Calculated properties

PBE0-D3(BJ)//ωB97X-D3(BJ) gives the gas-phase dissociative ionization e⁻ + Al(vinyl) → Al + C2H3⁺ + 2 e⁻ (remark: not checked against measurements) a thermochemical threshold energy at 0 K of 11.99 eV. r²SCAN-D4//PBE0-D3(BJ) gives the gas-phase reaction [SiH2]2 → 2 SiH2 (remark: not checked against measurements) a dissociation enthalpy at 298 K of 295.8 kJ/mol. scalar-relativistic MP2 predicts that an isolated neutral Kr–Hg atom pair (lowest electronic state found, head-on collision, by centre-of-mass energy) (remark: not checked against measurements) has a distance of closest approach (at 1000 eV) of 0.713 Å and a distance of closest approach (at 3000 eV) of 0.519 Å. ωB97M-V//PBE0-D3(BJ) gives the gas-phase reaction Rh(iPr-amd)(chd) → Rh(chd) + iPr-amd (chd: 1,3-cyclohexadiene, iPr-amd: N,N'-diisopropylacetamidinato) (remark: not checked against measurements; unsure, as CCSD(T) disagrees; a structure keeps a stray imaginary mode) a bond dissociation enthalpy at 298 K of 405.9 kJ/mol, a Gibbs energy of reaction at 298 K and 1 bar of 342 kJ/mol, a Gibbs energy of reaction at 500 K and 1 bar of 295 kJ/mol and a Gibbs energy of reaction at 700 K and 1 bar of 249 kJ/mol. ωB97M-V//ωB97X-D3(BJ) gives the fragmentation of an isolated CHF<sub>2</sub>CN molecule into CHF<sub>2</sub>⁻ and CN upon electron attachment (parent molecule: difluoroacetonitrile) (remark: not checked against measurements) a thermochemical threshold energy at 0 K of 4.31 eV. DFT (PBEsol) gives zinc blende GaN with Ca on 4.17% of the cation sites and Ti on 4.17% of the cation sites (stress-free, one quasi-random Ga44Ca2Ti2N48 cell) (remark: not checked against measurements) an energy relative to the wurtzite phase of 28.1 meV per formula unit. transition-state theory on r²SCAN+rVV10 gives the reaction O-H* + HfCl4 → O-HfCl3* + HCl on hydroxylated monoclinic HfO2(-111), with 2.3 terminal OH and 2.3 bridging OH per nm² (1.31 nm² cell, gas at 10 Pa) (remark: this method missed its lab check on sticking probabilities; the saddle may be that of another motion; with estimated vibrations) a log10 of the net rate per site in s⁻¹, ignoring competing reactions (150 °C) of 2.7, a log10 of the net rate per site in s⁻¹, ignoring competing reactions (250 °C) of 4.1, a log10 of the net rate per site in s⁻¹, ignoring competing reactions (350 °C) of 4.1 and a log10 of the net rate per site in s⁻¹, ignoring competing reactions (450 °C) of 4.0. ωB97M(2) with measured sublimation enthalpies and rev-vdW-DF2's formation energy of the solid gives the reaction TaCp(CO)4(g) + 3/2 [AlI3]2(g) + 5 H2(g) → Al3Ta(s) + CpH(g) + 4 CO(g) + 9 HI(g) (remark: the same calculation in ωB97M-V missed its lab check) a reaction enthalpy at 298 K of 11.97 eV. ωB97M(2)//ωB97M-V predicts that the gas-phase reaction Pd(hfac)2 + H2 → PdH(hfac) + Hhfac (hfac: hexafluoroacetylacetonato) (remark: not checked against measurements; the saddle lies below the separated products; oxidative addition wasn't searched) has an activation enthalpy at 298 K (one step, from separated reactants) of 101.0 kJ/mol. DFT (r2SCAN) predicts that an O atom (bonded to 2 In, 1 Ga and 1 Zn; 2.90 Å from the defect) at an O vacancy (charge 0; the missing O was bonded to 1 In, 1 Ga and 2 Zn; nearest metals Ga at 1.5 Å, In at 1.9 Å, Zn at 2.4 Å, Zn at 2.5 Å and Zn at 3.6 Å) in amorphous InGaZnO4 of low density (5.24 g/cm³) (remark: such values missed their lab check; a learned potential made the glass) has a quadrupole coupling C_Q of ¹⁷O of -2.15 MHz and a field-gradient asymmetry η of 0.56. HSE06 on r²SCAN geometries gives an O atom (bonded to 4 Zn; 2.60 Å from the defect) at interstitial H (charge -1; as a hydroxyl; nearest metals Ga at 2.3 Å, Zn at 2.4 Å, Ga at 2.7 Å, Ga at 2.8 Å and Zn at 2.9 Å) in amorphous Ga-Zn mixed oxide with a molar Ga-to-Zn ratio of 1:2 (remark: such values missed their lab check; a learned potential made the glass; metals trap two of the electrons, and in HSE06 such forms are almost never as stable as charge +1) a quadrupole coupling C_Q of ¹⁷O of 5.44 MHz. hybrid DFT (HSE06) predicts that D8m pentamolybdenum trisilicide (r2SCAN structure) has a product ρλ of resistivity and mean free path (constant mean free path, along a) of 16.3 ×10⁻¹⁶ Ω m², a product ρλ of resistivity and mean free path (constant mean free path, along c) of 19.6 ×10⁻¹⁶ Ω m² and a product ρλ of resistivity and mean free path (constant mean free path, from the conductivity's mean over directions) of 17.3 ×10⁻¹⁶ Ω m². DFT (PBEsol) gives the band of the S-H stretch of SH bonded to Zn (the lower in wavenumber of 2 such; one mode per cell) on zincblende ZnS(110) surface with one H<sub>2</sub>S adsorbed per surface Zn atom and 1/3 of the molecules dissociated to SH + H (1.2 nm² cell) (remark: not checked against measurements; rough, from few k-points) an infrared intensity (per cell, summed over both in-plane directions) of 640 km/mol. r²SCAN+rVV10 predicts that Hf<sub>0.5</sub>Zr<sub>0.5</sub>O<sub>2</sub> (polar orthorhombic, No. 29) doped with Y and Ta on 6.25% and 6.25% of the cation sites respectively ((001) film at 0% biaxial strain, one quasi-random Hf14Zr14Y2Ta2O64 cell) (remark: not checked against measurements) has a mean static permittivity (at fixed strain) of 23.5, a static permittivity normal to the film (at fixed strain) of 24.3, a mean optical permittivity of 4.90, a static permittivity along the long axis a (at fixed strain) of 20.5, a static permittivity along b (at fixed strain) of 25.6 and a static permittivity along the polar axis c (at fixed strain) of 24.3. r²SCAN+rVV10 gives lone gold adatom on suspended monolayer 1H-MoSe<sub>2</sub> with one Mo and three of its coordinating Se atoms missing, cut from the upper surface (where it lands from above, in a periodic sheet of 77 atoms) a highest filled level relative to the vacuum (on the atom's side) of -5.30 eV and a lowest empty level relative to the vacuum (on the atom's side) of -4.82 eV. scalar-relativistic MP2 predicts that an isolated neutral Cr–Ta atom pair (lowest electronic state found, spin-unrestricted) (remark: unlike r2SCAN's) has a net number of unpaired spins (0.4 Å apart) of 1. a mean-field microkinetic model on r²SCAN+rVV10//rev-vdW-DF2 (worse than guessing on published processes) predicts that thermal ALD of CoSi on Co/Si-terminated CoSi(100) using CoCl<sub>2</sub>(tmeda) followed by Si<sub>2</sub>H<sub>6</sub> (doses: 10 Pa for 2 s then 100 Pa for 10 s, with 5 s purges, tmeda: tetramethylethylenediamine) (remark: this model missed its lab check; growth from the precursor alone may be false; the precursor already loosens a ligand as it lands; the model has no sink for the precursor's carbon, so any that stays limits growth; some by-products' volatility is assumed; the slab's lower magnetic state isn't used; no growth of CoSi; that may be false, as this functional puts deposition too far uphill) has a net Co growth per cycle (100 °C) of 0.00 atoms/nm² and a net Si growth per cycle (100 °C) of 0.00 atoms/nm². DD-PBE0 on HSE06 geometries gives a gallium antisite on the nitrogen site in gallium nitride (charge -1, spin 1/2, about Cs symmetry, nucleus: Ga with 4 N at 1.91 to 1.95 Å, 4.94 Å from the atom with the most spin, mean of 2 alike) (remark: the isotropic part lacks core polarization) an isotropic ⁶⁹Ga hyperfine coupling a of 34.3 MHz and an axial ⁶⁹Ga hyperfine coupling b (A∥ = a + 2b) of 2.65 MHz. LAK on r²SCAN geometries gives Si (Fd-3m) doped with 1.56 at.% substitutional Tl (7.7×10²⁰ cm⁻³) (periodic array of neutral dopants, at the undoped r2SCAN lattice, no spin-orbit coupling) (remark: not checked against measurements) a spectral weight kept by the unfolded band (at the Fermi surface) of 60 %, a share of the band on Tl (at the Fermi surface) of 14 % and a share of the band on the replaced atom before doping (at the Fermi surface) of 1.6 %. DFT (r2SCAN) gives a Zn atom (bonded to 3 O; to 4 O without the defect; 2.43 Å from the defect) at an O vacancy holding one H (charge +1; as H on metal; the missing O was bonded to 1 In and 2 Zn; nearest metals Zn at 1.9 Å, In at 2.1 Å, Zn at 2.4 Å, Zn at 3.0 Å and Zn at 3.0 Å) in amorphous InGaZnO_x (In/Ga/Zn molar ratio 1/3/6) (remark: not checked against measurements; a learned potential made the glass; without the cell's charged background, about 0.2 eV higher per unit of positive charge; with the core hole its sign may differ) an initial-state Zn 1s binding-energy shift (relative to its element's mean in the defect-free film) of 1.13 eV and an initial-state Zn 1s binding-energy shift (relative to the same atom without the defect) of 1.20 eV. CCSD(T)//ωB97X-D3(BJ) predicts that the gas-phase dissociative electron attachment e⁻ + HfCp(NH2) → HfCp + NH2⁻ (remark: not checked against measurements; spin-contaminated) has a thermochemical threshold energy at 0 K of 3.66 eV. ωB97X-D3(BJ) gives the transition state of the gas-phase reaction HN(CH3)2 + Si(NH2)4 → NH3 + Si(NH2)3(N(CH3)2) (singlet path; second reactant: a molecular model of an amino group; surface modeled: silicon nitride) a H-N distance (breaking bond) of 1.26 Å, a H-N Mayer bond order (breaking bond) of 0.45, a Si-N distance (breaking bond) of 2.07 Å, a Si-N Mayer bond order (breaking bond) of 0.67, a H-N distance (forming bond) of 1.32 Å and a H-N Mayer bond order (forming bond) of 0.47. transition-state theory on optB88-vdW//r²SCAN+rVV10 (no better than guessing on published processes) predicts that the initial uptake of MoCl5 after the inhibitor butanethiol (100 Pa; a full layer wherever it stays) on wurtzite CoO(0001) with 5.7 bridging OH per nm² (a model of cobalt's native oxide) versus amorphous SiO2 with 4.1 OH per nm² (precursor at 10 Pa) (remark: r2SCAN+rVV10 missed its lab check on sticking probabilities; first steps on ideal surfaces, not a film's selectivity; one patch of a glass that a learned potential made; the limits are for a further step that takes 1 s or no time; the slab has a lower form; this approach missed its lab check on selectivity; this method nearly closes the oxide's gap; uptake on SiO2 may be too low; uptake on oxidised Co is rough) has a lower limit of log10 of the uptake rate on oxidised Co over that on SiO2 (250 °C) of -20.3, a lower limit of log10 of the uptake rate on oxidised Co over that on SiO2 (400 °C) of -16.3, a lower limit of log10 of the uptake rate on oxidised Co over that on SiO2 (550 °C) of -14.1, a upper limit of log10 of the uptake rate on oxidised Co over that on SiO2 (250 °C) of -18.8, a upper limit of log10 of the uptake rate on oxidised Co over that on SiO2 (400 °C) of -15.2 and a upper limit of log10 of the uptake rate on oxidised Co over that on SiO2 (550 °C) of -12.5. a collision-limit estimate on CCSD(T)//PBE0-D3(BJ) gives the gas-phase reaction Zr(NHEt)(NMe2)3 → Zr(NMe2)3 + NHEt (remark: not checked against measurements) a log10 of an upper bound on the high-pressure rate constant in s⁻¹ (200 °C) of -24.2, a log10 of an upper bound on the high-pressure rate constant in s⁻¹ (300 °C) of -16.6 and a log10 of an upper bound on the high-pressure rate constant in s⁻¹ (400 °C) of -11.3. HSE06 + Boltzmann transport with a constant relaxation time predicts that Ni2ZrAl [Fm-3m] (r2SCAN structure) (remark: the same calculation in r2SCAN missed its lab check on Hall coefficients for a constant mean free path; the lattice has imaginary phonons at 295 K in one or more functionals) has an ordinary weak-field Hall coefficient at 295 K (negative if electron-like) of 0.234 ×10⁻¹⁰ m³/C. r²SCAN+rVV10 + transition-state theory with a kT/h prefactor gives a regular Al-O bond near the interface of amorphous Al2O3 on bixbyite In2O3(001) (2.0 Å into the amorphous Al2O3 from interface 2, total charge 0, reaction: Al-O + H2 → Al-H + H-O) (remark: one path at one site in one model; may include a change elsewhere in the stack; an end point may not be fully relaxed; the path dips below its start; not checked against measurements) a log10 of the zero-point-corrected forward rate per second (at 125 °C) of 10.1 and a log10 of the zero-point-corrected forward rate per second (at 400 °C) of 11.5. r²SCAN+rVV10 predicts that the reaction Hacac → C5H7O2* + H* (by C-H scission; Hacac = acetylacetone (enol)) on clean Mo(110) (1.12 nm² cell) (remark: not checked against measurements) has a reaction energy (from the separated reactants to the adsorbed products, with the surface annealed) of -3.53 eV. DFT (PBEsol) predicts that interstitial Ga in HfSiO4 [I41/amd] (in the lowest form on its migration path) (remark: not checked against measurements) has a lowest principal value of the elastic dipole (positive if it expands the crystal) (charge +3, Fermi level at the valence band top) of 11.6 eV, a middle principal value of the elastic dipole (positive if it expands the crystal) (charge +3, Fermi level at the valence band top) of 12.7 eV and a highest principal value of the elastic dipole (positive if it expands the crystal) (charge +3, Fermi level at the valence band top) of 21.6 eV. HISS gives a Si dangling bond (backed by two O and one Si) with added OH near the interface of SiO2 on Si(110) (1.4 Å into the amorphous SiO2 from interface 1) (remark: one site in one model; the site was built around H, so may be tight; a lower structure may be missing; not checked against measurements) a binding energy (positive if bound) relative to a free OH radical (charge 0 before and after) of 5.52 eV, a binding energy (positive if bound) relative to a free OH radical (Fermi level at the VBM of Si) of 4.75 eV, a binding energy (positive if bound) relative to a free OH radical (Fermi level at mid-gap of Si) of 5.45 eV and a binding energy (positive if bound) relative to a free OH radical (Fermi level at the CBM of Si) of 5.52 eV. hybrid DFT (HSE06) gives interstitial Cl in amorphous In-Ga oxide (In:Ga = 1:2) (mean over sites, Fermi level at the conduction band minimum, against ½Cl2) (remark: a learned potential made the glass; not checked against measurements) a formation energy (charge -1) of -0.42 eV. DFT (r2SCAN) gives the 12 O atoms (those within 4 Å of the defect) at an O vacancy (charge +2; the missing O was bonded to 3 In and 1 Zn; nearest metals Zn at 2.1 Å, In at 2.5 Å, In at 2.8 Å, In at 2.9 Å and Zn at 3.2 Å) in amorphous InGaZnO_x (In/Ga/Zn molar ratio 5/1/3) (remark: not checked against measurements; a learned potential made the glass; includes a lasting rearrangement of the glass; without the cell's charged background, about 0.2 eV higher per unit of positive charge) a mean initial-state O 1s binding-energy shift (relative to the same atoms without the defect) of -0.09 eV. PBE0-D3(BJ)//ωB97X-D3(BJ) gives e + PtS → Pt+ + S- + e (ion-pair production, gas phase) (remark: not checked against measurements; includes a large, rough spin-orbit shift) a thermochemical threshold energy at 0 K of 10.94 eV.